Relaxed structures from a DFT study of Re at the coincidence interface of Mo(110) with N-terminated wurtzite AlN(000-1)

They can include metastable forms and reference structures, such as a clean host or a free molecule. Learned potentials proposed many of the starting structures, and made any amorphous part.

A periodic cell (Al40Mo71N40Re), relaxed in r2SCAN with the first 32 atoms held:
152
Lattice="-2.7286 7.7175 0 -10.9142 0 0 -1.0442 -0.6612 23.7837" pbc="T T T"
N -10.884 4.419 20.343
N -5.427 4.419 20.343
N -8.123 -0.19 20.369
N -2.667 -0.19 20.369
N -10.875 1.337 20.422
N -5.418 1.337 20.422
N -8.164 2.907 20.392
N -2.707 2.907 20.392
N -13.583 5.993 20.377
N -8.126 5.993 20.377
Al -9.059 1.349 21.027
Al -3.602 1.349 21.027
Al -11.819 2.879 21.017
Al -6.362 2.879 21.017
Al -9.093 4.477 21.002
Al -3.636 4.477 21.002
Al -11.752 5.965 21.004
Al -6.295 5.965 21.004
Al -11.789 -0.212 21.061
Al -6.333 -0.212 21.061
Mo -10.664 1.088 23.52
Mo -5.207 1.088 23.52
Mo -7.94 1.014 23.633
Mo -2.483 1.014 23.633
Mo -8.805 3.602 23.628
Mo -3.348 3.602 23.628
Mo -9.786 6.134 23.608
Mo -4.329 6.134 23.608
Mo -11.526 3.683 23.651
Mo -6.069 3.683 23.651
Mo -12.526 6.201 23.652
Mo -7.07 6.201 23.652
Mo -10.527 0.438 2.019
Mo -7.81 0.43 1.999
Mo -5.069 0.437 2.02
Mo -2.351 0.43 1.997
Mo -11.418 2.991 2.008
Mo -8.708 2.987 2.017
Mo -5.962 2.99 2.008
Mo -3.25 2.986 2.016
Mo -12.349 5.565 2.029
Mo -9.605 5.581 2.038
Mo -6.892 5.565 2.03
Mo -4.148 5.581 2.038
Mo -9.613 1.711 4.241
Mo -4.153 1.706 4.234
Mo -7.795 4.284 4.247
Mo -2.338 4.284 4.247
Mo -11.436 6.863 4.246
Mo -8.708 6.862 4.242
Mo -3.25 6.862 4.243
Mo -6.887 1.715 4.252
Mo -1.43 1.714 4.253
Mo -10.521 4.283 4.256
Mo -5.061 4.281 4.255
Mo -5.976 6.857 4.253
Mo -10.524 0.429 6.487
Mo -7.795 0.427 6.476
Mo -5.064 0.429 6.485
Mo -2.334 0.427 6.478
Mo -11.441 3.005 6.462
Mo -8.704 3.003 6.489
Mo -5.976 2.999 6.453
Mo -3.245 3 6.489
Mo -12.338 5.567 6.474
Mo -9.619 5.572 6.48
Mo -6.879 5.566 6.473
Mo -4.154 5.565 6.487
Mo -9.644 1.718 8.692
Mo -6.916 1.706 8.723
Mo -4.179 1.722 8.688
Mo -1.46 1.713 8.727
Mo -10.518 4.301 8.7
Mo -7.79 4.281 8.684
Mo -5.057 4.297 8.698
Re -2.329 4.278 8.69
Mo -8.68 6.847 8.703
Mo -3.221 6.839 8.702
Mo -11.41 6.869 8.726
Mo -5.946 6.875 8.727
Mo -10.582 0.391 10.876
Mo -5.123 0.401 10.879
Mo -7.744 0.465 10.862
Mo -2.283 0.466 10.861
Mo -11.551 3.012 10.893
Mo -8.841 2.981 10.897
Mo -6.081 3.001 10.904
Mo -3.387 2.98 10.9
Mo -9.545 5.499 10.894
Mo -4.075 5.487 10.875
Mo -12.196 5.609 10.881
Mo -6.741 5.611 10.881
N -6.371 -0.172 12.819
N -0.912 -0.167 12.821
N -9.033 1.345 12.756
N -3.577 1.346 12.753
N -9.084 4.413 12.872
N -3.628 4.412 12.873
N -11.774 2.901 13.021
N -6.318 2.902 13.025
N -11.835 5.955 13.007
N -6.377 5.956 13.008
Al -8.173 -0.214 13.499
Al -2.714 -0.213 13.498
Al -10.869 1.364 13.487
Al -5.413 1.362 13.488
Al -8.111 2.893 13.528
Al -2.653 2.894 13.528
Al -10.879 4.433 13.524
Al -5.421 4.435 13.524
Al -13.634 5.974 13.48
Al -8.174 5.973 13.483
N -8.144 -0.179 15.384
N -2.687 -0.178 15.383
N -10.853 1.336 15.379
N -5.396 1.335 15.379
N -8.154 2.889 15.404
N -2.696 2.889 15.404
N -10.866 4.439 15.424
N -5.408 4.439 15.424
N -13.627 5.985 15.38
N -8.169 5.985 15.382
Al -6.338 -0.191 15.993
Al -0.881 -0.191 15.992
Al -9.067 1.349 16.013
Al -3.609 1.35 16.013
Al -11.787 2.885 15.986
Al -6.33 2.885 15.986
Al -9.069 4.442 16.006
Al -3.612 4.442 16.006
Al -11.805 5.984 15.973
Al -6.348 5.984 15.973
N -11.799 -0.188 17.879
N -6.342 -0.188 17.879
N -9.079 1.352 17.899
N -3.622 1.352 17.899
N -11.807 2.877 17.884
N -6.35 2.877 17.884
N -9.067 4.443 17.89
N -3.61 4.443 17.89
N -11.803 5.989 17.867
N -6.346 5.989 17.867
Al -8.144 -0.193 18.485
Al -2.687 -0.193 18.485
Al -10.883 1.343 18.508
Al -5.426 1.343 18.509
Al -8.157 2.899 18.496
Al -2.7 2.9 18.496
Al -10.887 4.434 18.462
Al -5.429 4.434 18.462
Al -13.602 5.99 18.486
Al -8.145 5.99 18.486

A periodic cell (Al40Mo71N40Re), relaxed in r2SCAN with the first 32 atoms held:
152
Lattice="-2.7286 7.7175 0 -10.9142 0 0 -1.0442 -0.6612 23.7837" pbc="T T T"
N -10.884 4.419 20.343
N -5.427 4.419 20.343
N -8.123 -0.19 20.369
N -2.667 -0.19 20.369
N -10.875 1.337 20.422
N -5.418 1.337 20.422
N -8.164 2.907 20.392
N -2.707 2.907 20.392
N -13.583 5.993 20.377
N -8.126 5.993 20.377
Al -9.059 1.349 21.027
Al -3.602 1.349 21.027
Al -11.819 2.879 21.017
Al -6.362 2.879 21.017
Al -9.093 4.477 21.002
Al -3.636 4.477 21.002
Al -11.752 5.965 21.004
Al -6.295 5.965 21.004
Al -11.789 -0.212 21.061
Al -6.333 -0.212 21.061
Mo -10.664 1.088 23.52
Mo -5.207 1.088 23.52
Mo -7.94 1.014 23.633
Mo -2.483 1.014 23.633
Mo -8.805 3.602 23.628
Mo -3.348 3.602 23.628
Mo -9.786 6.134 23.608
Mo -4.329 6.134 23.608
Mo -11.526 3.683 23.651
Mo -6.069 3.683 23.651
Mo -12.526 6.201 23.652
Mo -7.07 6.201 23.652
Mo -10.527 0.438 2.019
Mo -7.809 0.43 1.997
Mo -5.07 0.437 2.019
Mo -2.352 0.43 1.997
Mo -11.419 2.991 2.008
Mo -8.709 2.987 2.018
Mo -5.962 2.99 2.009
Mo -3.251 2.986 2.017
Mo -12.351 5.565 2.03
Mo -9.606 5.581 2.038
Mo -6.893 5.565 2.029
Mo -4.149 5.58 2.037
Mo -9.61 1.711 4.234
Mo -4.151 1.706 4.24
Mo -7.797 4.285 4.246
Mo -2.34 4.284 4.247
Mo -8.709 6.862 4.243
Mo -3.252 6.862 4.242
Mo -6.887 1.714 4.252
Mo -1.43 1.713 4.253
Mo -10.524 4.284 4.257
Mo -5.065 4.279 4.252
Mo -11.439 6.861 4.25
Mo -5.98 6.859 4.25
Mo -10.525 0.427 6.487
Mo -7.795 0.428 6.477
Mo -5.065 0.427 6.487
Mo -2.332 0.422 6.483
Mo -11.438 3 6.456
Mo -8.706 3 6.487
Mo -5.978 3 6.454
Mo -3.245 3 6.49
Mo -12.348 5.573 6.478
Mo -9.621 5.573 6.482
Mo -6.883 5.566 6.472
Mo -4.162 5.571 6.48
Mo -9.646 1.71 8.69
Mo -6.914 1.709 8.724
Mo -4.181 1.717 8.691
Mo -1.456 1.699 8.726
Mo -10.522 4.3 8.697
Mo -7.794 4.278 8.687
Mo -5.055 4.306 8.696
Mo -2.336 4.288 8.686
Mo -8.683 6.845 8.705
Re -3.227 6.846 8.705
Mo -11.41 6.877 8.725
Mo -5.948 6.872 8.727
Mo -10.581 0.391 10.877
Mo -5.129 0.395 10.878
Mo -7.744 0.466 10.863
Mo -2.281 0.458 10.862
Mo -11.538 3 10.9
Mo -8.848 2.983 10.897
Mo -6.079 3.003 10.902
Mo -3.385 2.98 10.895
Mo -9.555 5.497 10.893
Mo -4.088 5.493 10.891
Mo -12.211 5.614 10.872
Mo -6.741 5.605 10.88
N -3.571 1.342 12.748
N -6.37 -0.172 12.819
N -0.91 -0.17 12.825
N -9.036 1.343 12.756
N -9.084 4.411 12.872
N -3.628 4.414 12.872
N -11.775 2.901 13.023
N -6.317 2.899 13.025
N -11.832 5.953 13.005
N -6.377 5.955 13.009
Al -8.172 -0.215 13.499
Al -2.712 -0.215 13.5
Al -10.87 1.363 13.49
Al -5.41 1.36 13.486
Al -8.111 2.891 13.527
Al -2.653 2.894 13.526
Al -10.879 4.433 13.524
Al -5.422 4.433 13.526
Al -13.63 5.973 13.482
Al -8.174 5.972 13.482
N -8.143 -0.179 15.383
N -2.686 -0.179 15.384
N -10.852 1.336 15.381
N -5.394 1.334 15.377
N -8.153 2.888 15.403
N -2.696 2.888 15.402
N -10.865 4.438 15.424
N -5.408 4.438 15.425
N -13.625 5.984 15.382
N -8.169 5.984 15.381
Al -6.337 -0.192 15.992
Al -0.88 -0.192 15.993
Al -9.066 1.349 16.013
Al -3.609 1.349 16.013
Al -11.787 2.885 15.987
Al -6.329 2.884 15.986
Al -9.069 4.441 16.006
Al -3.611 4.441 16.006
Al -11.804 5.983 15.974
Al -6.347 5.983 15.974
N -11.799 -0.189 17.879
N -6.341 -0.188 17.879
N -9.079 1.352 17.9
N -3.622 1.352 17.899
N -11.807 2.877 17.884
N -6.349 2.877 17.884
N -9.067 4.443 17.89
N -3.61 4.443 17.89
N -11.802 5.988 17.868
N -6.346 5.988 17.868
Al -8.144 -0.193 18.485
Al -2.687 -0.193 18.485
Al -10.882 1.343 18.508
Al -5.425 1.342 18.509
Al -8.157 2.899 18.496
Al -2.7 2.899 18.496
Al -10.886 4.434 18.462
Al -5.429 4.433 18.462
Al -13.601 5.989 18.487
Al -8.144 5.989 18.486

A periodic cell (Al40Mo71N40Re), relaxed in r2SCAN with the first 32 atoms held:
152
Lattice="-2.7286 7.7175 0 -10.9142 0 0 -1.0442 -0.6612 23.7837" pbc="T T T"
N -10.884 4.419 20.343
N -5.427 4.419 20.343
N -8.123 -0.19 20.369
N -2.667 -0.19 20.369
N -10.875 1.337 20.422
N -5.418 1.337 20.422
N -8.164 2.907 20.392
N -2.707 2.907 20.392
N -13.583 5.993 20.377
N -8.126 5.993 20.377
Al -9.059 1.349 21.027
Al -3.602 1.349 21.027
Al -11.819 2.879 21.017
Al -6.362 2.879 21.017
Al -9.093 4.477 21.002
Al -3.636 4.477 21.002
Al -11.752 5.965 21.004
Al -6.295 5.965 21.004
Al -11.789 -0.212 21.061
Al -6.333 -0.212 21.061
Mo -10.664 1.088 23.52
Mo -5.207 1.088 23.52
Mo -7.94 1.014 23.633
Mo -2.483 1.014 23.633
Mo -8.805 3.602 23.628
Mo -3.348 3.602 23.628
Mo -9.786 6.134 23.608
Mo -4.329 6.134 23.608
Mo -11.526 3.683 23.651
Mo -6.069 3.683 23.651
Mo -12.526 6.201 23.652
Mo -7.07 6.201 23.652
Mo -10.528 0.438 2.02
Mo -7.809 0.43 1.999
Mo -5.07 0.437 2.019
Mo -2.353 0.431 1.997
Mo -11.419 2.991 2.009
Mo -8.709 2.986 2.017
Mo -5.962 2.99 2.008
Mo -3.252 2.987 2.017
Mo -12.349 5.565 2.03
Mo -9.606 5.58 2.038
Mo -6.892 5.565 2.03
Mo -4.149 5.581 2.037
Mo -9.611 1.709 4.238
Mo -6.889 1.711 4.248
Mo -4.155 1.709 4.239
Mo -7.795 4.283 4.247
Mo -2.341 4.285 4.247
Mo -8.706 6.86 4.245
Mo -3.252 6.864 4.239
Mo -1.434 1.716 4.255
Mo -10.521 4.281 4.256
Mo -5.064 4.281 4.256
Mo -11.438 6.859 4.25
Mo -5.979 6.859 4.251
Mo -10.527 0.427 6.485
Mo -7.793 0.428 6.476
Mo -5.065 0.428 6.488
Mo -2.338 0.427 6.478
Mo -11.44 3.001 6.457
Mo -8.703 2.999 6.487
Mo -5.979 3.001 6.456
Mo -3.254 3.006 6.497
Mo -12.342 5.568 6.471
Mo -9.617 5.569 6.481
Mo -6.876 5.563 6.479
Mo -4.162 5.569 6.484
Mo -9.644 1.715 8.688
Mo -6.911 1.713 8.726
Mo -4.189 1.723 8.688
Mo -1.462 1.706 8.725
Mo -10.517 4.299 8.694
Mo -7.789 4.279 8.688
Re -5.064 4.302 8.705
Mo -2.337 4.281 8.692
Mo -8.681 6.846 8.704
Mo -3.232 6.838 8.705
Mo -11.407 6.875 8.724
Mo -5.948 6.87 8.728
Mo -10.583 0.392 10.876
Mo -5.128 0.395 10.878
Mo -7.745 0.467 10.862
Mo -2.289 0.467 10.861
Mo -11.535 2.999 10.901
Mo -8.844 2.982 10.898
Mo -6.082 2.997 10.903
Mo -3.4 2.985 10.885
Mo -9.55 5.496 10.89
Mo -4.089 5.5 10.902
Mo -12.197 5.608 10.883
Mo -6.732 5.599 10.868
N -6.369 -0.173 12.819
N -0.914 -0.179 12.816
N -9.033 1.341 12.757
N -3.575 1.343 12.756
N -9.084 4.41 12.872
N -3.627 4.415 12.873
N -11.774 2.898 13.023
N -6.317 2.899 13.022
N -11.833 5.952 13.01
N -6.376 5.953 13.004
Al -8.17 -0.216 13.501
Al -2.716 -0.216 13.499
Al -10.869 1.358 13.486
Al -5.411 1.36 13.486
Al -8.111 2.89 13.528
Al -2.654 2.891 13.524
Al -10.878 4.43 13.525
Al -5.422 4.433 13.525
Al -13.629 5.971 13.488
Al -8.173 5.97 13.478
N -8.143 -0.181 15.385
N -2.686 -0.181 15.383
N -10.853 1.332 15.378
N -5.395 1.334 15.378
N -8.153 2.887 15.404
N -2.696 2.888 15.401
N -10.865 4.436 15.424
N -5.408 4.436 15.424
N -13.626 5.983 15.384
N -8.168 5.983 15.379
Al -6.337 -0.193 15.992
Al -0.881 -0.193 15.994
Al -9.067 1.347 16.013
Al -3.609 1.348 16.012
Al -11.788 2.883 15.985
Al -6.33 2.883 15.986
Al -9.068 4.44 16.006
Al -3.612 4.439 16.006
Al -11.804 5.982 15.975
Al -6.348 5.982 15.974
N -11.799 -0.189 17.88
N -6.341 -0.189 17.879
N -9.079 1.351 17.899
N -3.622 1.351 17.898
N -11.807 2.876 17.883
N -6.349 2.876 17.884
N -9.067 4.442 17.89
N -3.61 4.442 17.89
N -11.803 5.987 17.868
N -6.346 5.988 17.867
Al -8.144 -0.194 18.485
Al -2.687 -0.194 18.485
Al -10.883 1.342 18.509
Al -5.425 1.342 18.508
Al -8.157 2.898 18.496
Al -2.7 2.898 18.496
Al -10.886 4.433 18.462
Al -5.429 4.433 18.462
Al -13.602 5.989 18.486
Al -8.145 5.989 18.486

A periodic cell (Al40Mo71N40Re), relaxed in r2SCAN with the first 32 atoms held:
152
Lattice="-2.7286 7.7175 0 -10.9142 0 0 -1.0442 -0.6612 23.7837" pbc="T T T"
N -10.884 4.419 20.343
N -5.427 4.419 20.343
N -8.123 -0.19 20.369
N -2.667 -0.19 20.369
N -10.875 1.337 20.422
N -5.418 1.337 20.422
N -8.164 2.907 20.392
N -2.707 2.907 20.392
N -13.583 5.993 20.377
N -8.126 5.993 20.377
Al -9.059 1.349 21.027
Al -3.602 1.349 21.027
Al -11.819 2.879 21.017
Al -6.362 2.879 21.017
Al -9.093 4.477 21.002
Al -3.636 4.477 21.002
Al -11.752 5.965 21.004
Al -6.295 5.965 21.004
Al -11.789 -0.212 21.061
Al -6.333 -0.212 21.061
Mo -10.664 1.088 23.52
Mo -5.207 1.088 23.52
Mo -7.94 1.014 23.633
Mo -2.483 1.014 23.633
Mo -8.805 3.602 23.628
Mo -3.348 3.602 23.628
Mo -9.786 6.134 23.608
Mo -4.329 6.134 23.608
Mo -11.526 3.683 23.651
Mo -6.069 3.683 23.651
Mo -12.526 6.201 23.652
Mo -7.07 6.201 23.652
Mo -10.527 0.438 2.019
Mo -7.809 0.431 1.997
Mo -5.069 0.438 2.019
Mo -2.352 0.431 1.997
Mo -11.418 2.991 2.008
Mo -8.708 2.987 2.017
Mo -5.961 2.991 2.008
Mo -3.251 2.988 2.016
Mo -12.35 5.566 2.03
Mo -9.605 5.581 2.039
Mo -6.892 5.565 2.029
Mo -4.149 5.582 2.038
Mo -9.61 1.71 4.238
Mo -4.153 1.709 4.238
Mo -7.791 4.282 4.249
Mo -2.338 4.287 4.244
Mo -11.438 6.861 4.25
Mo -8.709 6.861 4.239
Mo -3.254 6.866 4.244
Mo -6.886 1.714 4.252
Mo -1.431 1.716 4.252
Mo -10.52 4.282 4.255
Mo -5.062 4.282 4.256
Mo -5.98 6.862 4.251
Mo -10.527 0.432 6.487
Mo -7.792 0.428 6.476
Mo -5.066 0.431 6.487
Mo -2.343 0.434 6.482
Mo -11.437 3.003 6.455
Mo -8.7 3.001 6.489
Mo -5.97 2.996 6.462
Mo -3.246 3.003 6.489
Mo -12.341 5.569 6.47
Mo -9.616 5.572 6.479
Mo -6.881 5.569 6.473
Mo -4.162 5.573 6.483
Mo -9.641 1.72 8.689
Mo -6.914 1.708 8.725
Re -4.183 1.718 8.69
Mo -1.46 1.713 8.727
Mo -10.514 4.304 8.695
Mo -7.786 4.282 8.687
Mo -5.059 4.295 8.698
Mo -2.339 4.277 8.686
Mo -3.23 6.848 8.704
Mo -11.409 6.874 8.724
Mo -8.679 6.855 8.702
Mo -5.952 6.885 8.73
Mo -10.582 0.399 10.876
Mo -5.131 0.398 10.874
Mo -7.744 0.467 10.863
Mo -2.295 0.477 10.863
Mo -11.537 3.005 10.902
Mo -8.841 2.985 10.896
Mo -6.066 2.994 10.896
Mo -3.389 2.994 10.899
Mo -9.544 5.5 10.891
Mo -4.087 5.501 10.895
Mo -12.2 5.607 10.88
Mo -6.743 5.612 10.876
N -6.369 -0.171 12.822
N -0.918 -0.172 12.81
N -9.033 1.343 12.755
N -3.575 1.346 12.762
N -9.084 4.413 12.872
N -3.626 4.41 12.874
N -11.774 2.901 13.025
N -6.319 2.902 13.02
N -11.834 5.955 13.009
N -6.376 5.953 13.007
Al -8.171 -0.214 13.501
Al -2.717 -0.214 13.499
Al -10.869 1.361 13.485
Al -5.412 1.363 13.487
Al -8.111 2.893 13.528
Al -2.652 2.892 13.531
Al -10.878 4.434 13.525
Al -5.422 4.432 13.525
Al -13.632 5.972 13.481
Al -8.173 5.973 13.482
N -8.143 -0.179 15.385
N -2.686 -0.18 15.384
N -10.853 1.334 15.377
N -5.396 1.336 15.379
N -8.153 2.889 15.404
N -2.696 2.889 15.406
N -10.865 4.438 15.424
N -5.408 4.437 15.424
N -13.627 5.985 15.38
N -8.168 5.984 15.381
Al -6.337 -0.191 15.993
Al -0.881 -0.192 15.993
Al -9.067 1.349 16.013
Al -3.609 1.349 16.013
Al -11.787 2.884 15.986
Al -6.33 2.884 15.987
Al -9.069 4.442 16.006
Al -3.612 4.441 16.006
Al -11.805 5.983 15.974
Al -6.347 5.983 15.974
N -11.799 -0.188 17.879
N -6.342 -0.188 17.879
N -9.079 1.352 17.899
N -3.622 1.352 17.899
N -11.806 2.877 17.884
N -6.35 2.877 17.884
N -9.067 4.443 17.89
N -3.61 4.443 17.89
N -11.803 5.988 17.867
N -6.346 5.988 17.868
Al -8.144 -0.193 18.485
Al -2.687 -0.193 18.485
Al -10.883 1.343 18.509
Al -5.426 1.342 18.509
Al -8.157 2.899 18.496
Al -2.7 2.899 18.496
Al -10.886 4.434 18.462
Al -5.429 4.434 18.462
Al -13.602 5.99 18.487
Al -8.145 5.99 18.487

A periodic cell (Al40Mo71N40Re), relaxed in r2SCAN with the first 32 atoms held:
152
Lattice="-2.7286 7.7175 0 -10.9142 0 0 -1.0442 -0.6612 23.7837" pbc="T T T"
N -10.884 4.419 20.343
N -5.427 4.419 20.343
N -8.123 -0.19 20.369
N -2.667 -0.19 20.369
N -10.875 1.337 20.422
N -5.418 1.337 20.422
N -8.164 2.907 20.392
N -2.707 2.907 20.392
N -13.583 5.993 20.377
N -8.126 5.993 20.377
Al -9.059 1.349 21.027
Al -3.602 1.349 21.027
Al -11.819 2.879 21.017
Al -6.362 2.879 21.017
Al -9.093 4.477 21.002
Al -3.636 4.477 21.002
Al -11.752 5.965 21.004
Al -6.295 5.965 21.004
Al -11.789 -0.212 21.061
Al -6.333 -0.212 21.061
Mo -10.664 1.088 23.52
Mo -5.207 1.088 23.52
Mo -7.94 1.014 23.633
Mo -2.483 1.014 23.633
Mo -8.805 3.602 23.628
Mo -3.348 3.602 23.628
Mo -9.786 6.134 23.608
Mo -4.329 6.134 23.608
Mo -11.526 3.683 23.651
Mo -6.069 3.683 23.651
Mo -12.526 6.201 23.652
Mo -7.07 6.201 23.652
Mo -10.527 0.438 2.019
Mo -7.809 0.43 1.998
Mo -5.069 0.438 2.019
Mo -2.352 0.431 1.997
Mo -11.419 2.991 2.009
Mo -8.707 2.986 2.018
Mo -5.961 2.99 2.008
Mo -3.252 2.987 2.017
Mo -12.35 5.565 2.03
Mo -9.606 5.581 2.038
Mo -6.893 5.564 2.029
Mo -4.149 5.581 2.038
Mo -9.61 1.708 4.237
Mo -4.152 1.708 4.238
Mo -1.429 1.716 4.249
Mo -7.796 4.282 4.243
Mo -2.341 4.287 4.248
Mo -8.707 6.861 4.243
Mo -3.253 6.863 4.242
Mo -6.884 1.712 4.254
Mo -10.521 4.282 4.255
Mo -5.064 4.282 4.256
Mo -11.437 6.86 4.25
Mo -5.98 6.86 4.25
Mo -10.525 0.429 6.486
Mo -7.792 0.425 6.478
Mo -5.06 0.423 6.492
Mo -2.337 0.427 6.474
Mo -11.437 2.999 6.453
Mo -8.702 3.001 6.487
Mo -5.976 2.999 6.457
Mo -3.248 3.001 6.491
Mo -12.342 5.568 6.473
Mo -9.618 5.569 6.48
Mo -6.882 5.568 6.473
Mo -4.167 5.576 6.487
Mo -9.641 1.719 8.689
Mo -6.913 1.707 8.724
Mo -4.182 1.707 8.692
Mo -1.463 1.699 8.724
Mo -10.518 4.296 8.696
Mo -7.786 4.288 8.686
Mo -5.062 4.306 8.698
Mo -2.338 4.278 8.687
Mo -8.682 6.842 8.703
Mo -3.231 6.847 8.704
Mo -11.409 6.873 8.727
Re -5.949 6.878 8.728
Mo -10.586 0.394 10.881
Mo -5.123 0.382 10.87
Mo -7.745 0.467 10.861
Mo -2.293 0.459 10.869
Mo -11.539 2.996 10.9
Mo -8.84 2.982 10.897
Mo -6.08 2.998 10.9
Mo -3.389 2.976 10.896
Mo -9.55 5.493 10.893
Mo -4.1 5.495 10.89
Mo -12.202 5.605 10.877
Mo -6.739 5.613 10.879
N -6.369 -0.171 12.819
N -0.915 -0.167 12.822
N -9.033 1.345 12.755
N -3.57 1.345 12.759
N -9.084 4.412 12.874
N -3.626 4.415 12.867
N -11.774 2.902 13.025
N -6.317 2.899 13.023
N -11.834 5.956 13.007
N -6.378 5.953 13.01
Al -8.171 -0.213 13.499
Al -2.715 -0.215 13.503
Al -10.869 1.364 13.489
Al -5.41 1.361 13.484
Al -8.11 2.893 13.528
Al -2.652 2.895 13.528
Al -10.878 4.435 13.525
Al -5.421 4.432 13.524
Al -13.632 5.975 13.481
Al -8.175 5.973 13.483
N -8.143 -0.178 15.384
N -2.686 -0.179 15.386
N -10.852 1.336 15.38
N -5.394 1.335 15.377
N -8.153 2.889 15.405
N -2.696 2.89 15.404
N -10.865 4.439 15.425
N -5.407 4.438 15.423
N -13.626 5.985 15.38
N -8.169 5.985 15.382
Al -6.337 -0.191 15.993
Al -0.88 -0.191 15.994
Al -9.066 1.35 16.013
Al -3.609 1.35 16.013
Al -11.787 2.886 15.987
Al -6.329 2.884 15.986
Al -9.069 4.442 16.006
Al -3.611 4.443 16.006
Al -11.804 5.984 15.973
Al -6.348 5.983 15.974
N -11.798 -0.188 17.88
N -6.341 -0.188 17.879
N -9.079 1.352 17.899
N -3.622 1.353 17.899
N -11.806 2.877 17.884
N -6.349 2.877 17.884
N -9.067 4.443 17.89
N -3.61 4.443 17.89
N -11.803 5.989 17.867
N -6.346 5.988 17.868
Al -8.144 -0.193 18.485
Al -2.687 -0.193 18.485
Al -10.882 1.343 18.509
Al -5.425 1.343 18.509
Al -8.157 2.9 18.496
Al -2.7 2.9 18.496
Al -10.886 4.434 18.462
Al -5.429 4.434 18.462
Al -13.601 5.99 18.487
Al -8.145 5.99 18.487

A periodic cell (Al40Mo71N40Re), relaxed in r2SCAN with the first 32 atoms held:
152
Lattice="-2.7286 7.7175 0 -10.9142 0 0 -1.0442 -0.6612 23.7837" pbc="T T T"
N -10.884 4.419 20.343
N -5.427 4.419 20.343
N -8.123 -0.19 20.369
N -2.667 -0.19 20.369
N -10.875 1.337 20.422
N -5.418 1.337 20.422
N -8.164 2.907 20.392
N -2.707 2.907 20.392
N -13.583 5.993 20.377
N -8.126 5.993 20.377
Al -9.059 1.349 21.027
Al -3.602 1.349 21.027
Al -11.819 2.879 21.017
Al -6.362 2.879 21.017
Al -9.093 4.477 21.002
Al -3.636 4.477 21.002
Al -11.752 5.965 21.004
Al -6.295 5.965 21.004
Al -11.789 -0.212 21.061
Al -6.333 -0.212 21.061
Mo -10.664 1.088 23.52
Mo -5.207 1.088 23.52
Mo -7.94 1.014 23.633
Mo -2.483 1.014 23.633
Mo -8.805 3.602 23.628
Mo -3.348 3.602 23.628
Mo -9.786 6.134 23.608
Mo -4.329 6.134 23.608
Mo -11.526 3.683 23.651
Mo -6.069 3.683 23.651
Mo -12.526 6.201 23.652
Mo -7.07 6.201 23.652
Mo -10.527 0.439 2.019
Mo -7.809 0.432 1.998
Mo -5.07 0.439 2.018
Mo -2.352 0.431 1.996
Mo -11.418 2.993 2.008
Mo -8.707 2.988 2.016
Mo -5.961 2.992 2.008
Mo -3.25 2.988 2.017
Mo -12.35 5.567 2.029
Mo -9.606 5.582 2.039
Mo -6.892 5.566 2.03
Mo -4.147 5.582 2.038
Mo -9.611 1.713 4.238
Mo -4.152 1.71 4.237
Mo -7.795 4.286 4.246
Mo -2.337 4.286 4.247
Mo -8.709 6.865 4.242
Mo -5.98 6.861 4.247
Mo -3.252 6.865 4.242
Mo -6.887 1.716 4.252
Mo -1.43 1.716 4.252
Mo -10.519 4.286 4.251
Mo -5.06 4.281 4.257
Mo -11.44 6.864 4.252
Mo -10.529 0.436 6.492
Mo -7.795 0.432 6.477
Mo -5.065 0.431 6.486
Mo -2.336 0.431 6.474
Mo -11.436 3.003 6.455
Mo -8.703 3.005 6.488
Mo -5.976 3.002 6.456
Mo -3.24 2.998 6.494
Mo -12.342 5.572 6.473
Mo -9.619 5.574 6.48
Mo -6.88 5.572 6.47
Mo -4.16 5.574 6.482
Mo -9.642 1.725 8.686
Mo -6.915 1.712 8.724
Mo -4.181 1.72 8.69
Re -1.458 1.71 8.725
Mo -10.521 4.297 8.698
Mo -7.789 4.288 8.687
Mo -5.057 4.305 8.696
Mo -2.332 4.275 8.686
Mo -8.684 6.848 8.703
Mo -11.409 6.878 8.726
Mo -5.945 6.887 8.728
Mo -3.229 6.859 8.703
Mo -10.589 0.411 10.862
Mo -5.125 0.4 10.879
Mo -7.744 0.47 10.861
Mo -2.288 0.475 10.87
Mo -11.538 3.002 10.901
Mo -8.844 2.988 10.898
Mo -6.075 3.005 10.901
Mo -3.373 2.994 10.887
Mo -9.548 5.5 10.897
Mo -4.086 5.504 10.894
Mo -12.2 5.612 10.878
Mo -6.74 5.614 10.88
N -6.369 -0.174 12.819
N -0.918 -0.173 12.816
N -9.031 1.345 12.758
N -3.572 1.337 12.757
N -9.082 4.412 12.874
N -3.626 4.41 12.871
N -11.772 2.901 13.021
N -6.315 2.9 13.024
N -11.834 5.955 13.008
N -6.375 5.953 13.011
Al -8.172 -0.214 13.499
Al -2.715 -0.218 13.508
Al -10.867 1.36 13.484
Al -5.41 1.36 13.488
Al -8.109 2.892 13.529
Al -2.653 2.89 13.525
Al -10.878 4.434 13.525
Al -5.42 4.432 13.526
Al -13.631 5.971 13.481
Al -8.173 5.972 13.484
N -8.142 -0.18 15.384
N -2.686 -0.181 15.389
N -10.852 1.334 15.376
N -5.394 1.334 15.379
N -8.152 2.888 15.405
N -2.695 2.888 15.402
N -10.865 4.437 15.424
N -5.407 4.437 15.425
N -13.626 5.984 15.38
N -8.168 5.984 15.383
Al -6.337 -0.192 15.994
Al -0.879 -0.192 15.994
Al -9.066 1.348 16.012
Al -3.609 1.349 16.014
Al -11.786 2.883 15.986
Al -6.329 2.884 15.987
Al -9.068 4.441 16.007
Al -3.611 4.44 16.006
Al -11.804 5.983 15.973
Al -6.347 5.982 15.976
N -11.798 -0.189 17.88
N -6.341 -0.189 17.88
N -9.079 1.352 17.899
N -3.622 1.352 17.9
N -11.806 2.876 17.883
N -6.349 2.876 17.884
N -9.067 4.442 17.89
N -3.609 4.442 17.89
N -11.803 5.988 17.867
N -6.346 5.987 17.869
Al -8.144 -0.194 18.485
Al -2.687 -0.194 18.485
Al -10.882 1.342 18.509
Al -5.425 1.342 18.509
Al -8.157 2.899 18.496
Al -2.699 2.899 18.496
Al -10.886 4.433 18.462
Al -5.429 4.433 18.462
Al -13.601 5.989 18.487
Al -8.145 5.989 18.487
